trigonal Mo4S5Se3 [P3m1], biaxial ε∥ = -1%, (0001) plane | LDA | electron effective mass: 0.56 m₀
AlN, 2D form | r2SCAN | electron effective mass: 0.53 m₀
orthorhombic As2CO5 [Imm2] | PBE+D3(BJ) | electron effective mass: 0.49 m₀
orthorhombic Ge2Si [Imm2], at 8 GPa | PBEsol (remark: doubtful) | electron effective mass: 0.25 m₀